DFT results

* Cu8Ge (space group I4/mmm): first-order quasi-harmonic phonons in HSE06 (with r2SCAN's k-mesh correction) fraction of the positive contribution to thermal expansion canceled by modes with negative Grüneisen parameters at 300 K (HSE06) 0.00 %